Calculated properties

## cubic NaCu3Mg2Ru2O12 [Pn-3, #201]
r2SCANh results
average volume per atom: 9.9 Å3/atom

## tetragonal YW4B (yttrium tungsten boride) [I-4m2, #119]
DFT (r2SCAN) results
average volume per atom: 16.3 Å3/atom

## tetragonal WO (tungsten oxide) [P42/mmc, #131]
r2SCAN+U results
average volume per atom: 13.1 Å3/atom

## cubic Sr4SiP4 [P-43n, #218]
LAK results
average volume per atom: 27.2 Å3/atom

## NiAu2ZrO4 [P4/mmm]
r2SCAN+U results
average volume per atom: 12.5 Å3/atom

## monoclinic YGa3Ge (yttrium gallium germanide) [P21/m, #11]
DFT (r2SCAN) results
average volume per atom: 20.6 Å3/atom

## triclinic SiN2O7 [P-1, #2]
r2SCAN+rVV10 results
average volume per atom: 12.9 Å3/atom

## tetragonal CaHf5Sn3 intermetallic [I4/mmm, #139], nonmagnetic calculation
DFT (r2SCAN) results
average volume per atom: 23.9 Å3/atom

## Mo3Fe2 [P4/m]
DFT (r2SCAN) results
average volume per atom: 14.3 Å3/atom

## MnFeF6 [P21/c]
r2SCAN+U results
average volume per atom: 12.7 Å3/atom

## orthorhombic MgBeTe2 (magnesium beryllium telluride) [Pmc21, #26]
r2SCAN+rVV10 results
average volume per atom: 27.6 Å3/atom

## tetragonal Ti9Co8Sn3C6 (titanium cobalt tin carbide) [P4/mmm, #123]
DFT (r2SCAN) results
average volume per atom: 12.0 Å3/atom

## orthorhombic MoNi2Si2 (molybdenum nickel silicide) [Pbcm, #57]
DFT (r2SCAN) results
average volume per atom: 12.0 Å3/atom

## monoclinic ScI3 (scandium iodide) [P21/c, #14]
r2SCAN+rVV10 results
average volume per atom: 44.8 Å3/atom

## tetragonal Mo3Ag2Si5 (molybdenum silver silicide) [P4/nmm, #129]
DFT (r2SCAN) results
average volume per atom: 14.3 Å3/atom

## WS4 [Pc]
r2SCAN+rVV10 results
average volume per atom: 27.8 Å3/atom

## orthorhombic Ba2ZnSe3 (barium zinc selenide) [Pnma, #62], nonmagnetic calculation
DFT (r2SCAN) results
average volume per atom: 30.2 Å3/atom

## Cu7Co17O32 [P-4m2]
r2SCAN+U results
average volume per atom: 9.2 Å3/atom

## orthorhombic Sr2MgP2 (strontium magnesium phosphide) [Cmc21, #36]
r2SCAN+rVV10 results
average volume per atom: 26.6 Å3/atom

## triclinic MgHfMn2 intermetallic [P1, #1]
DFT (r2SCAN) results
average volume per atom: 17.7 Å3/atom

## monoclinic FeReF7 (iron rhenium fluoride) [C2/m, #12]
r2SCAN+U+rVV10 results
average volume per atom: 13.9 Å3/atom

## monoclinic GaGeBi2 [Pm, #6]
r2SCAN+rVV10 results
average volume per atom: 30.7 Å3/atom

## rhombohedral ScRhW3O12 (scandium rhodium tungsten oxide) [R-3, #148]
DFT (r2SCAN) results
average volume per atom: 18.4 Å3/atom

## monoclinic ScGaN2 (scandium gallium nitride) [P2/m, #10]
DFT (r2SCAN) results
average volume per atom: 11.7 Å3/atom

## monoclinic MnIr2O5 (manganese iridium oxide) [C2/c, #15]
r2SCAN+U results
average volume per atom: 11.1 Å3/atom

## monoclinic Cu3Nb2N3S [P21, #4]
r2SCAN+rVV10 results
average volume per atom: 11.8 Å3/atom

## Mn2CoB2 [P4/mbm]
DFT (r2SCAN) results
average volume per atom: 9.1 Å3/atom

## tetragonal In4AlP5 (indium aluminum phosphide) [I-4, #82]
DFT (r2SCAN) results
average volume per atom: 24.6 Å3/atom

## trigonal SnIrTeSe6 [P-3m1, #164]
r2SCAN+rVV10 results
average volume per atom: 24.8 Å3/atom

## WNF [P3]
DFT (r2SCAN) results
average volume per atom: 12.2 Å3/atom

## monoclinic TiTa2O7 (titanium tantalum oxide) [C2/c, #15], nonmagnetic calculation
r2SCAN+rVV10 results
average volume per atom: 11.3 Å3/atom

## orthorhombic Ag2OF [Pbam, #55]
DFT (r2SCAN) results
average volume per atom: 14.0 Å3/atom